FePt2Ni, thin film exposing the (100) face, thickness ~9 Å, Co replacing the outermost Fe atoms / DFT (PBEsol) / net magnetic moment: 1.01 μB/atom